When PbZnS$_2$ (#166) is calculated with SevenNet-l3i5 (machine-learned potential), the formation energy is -0.47 eV/atom. When TiSb (#194) is calculated with RPBE (remark: doubtful: it includes the strain energy of another functional's geometry), the formation energy is -0.37 eV/atom. When Ru$_2$NiCu (#166) is calculated with LDA (remark: doubtful: it includes the strain energy of another functional's geometry), the formation energy is 0.25 eV/atom. We ran PBEsol on Lu$_2$RhCoC$_2$ (#47) (remark: doubtful) and found that its formation energy is -0.44 eV/atom.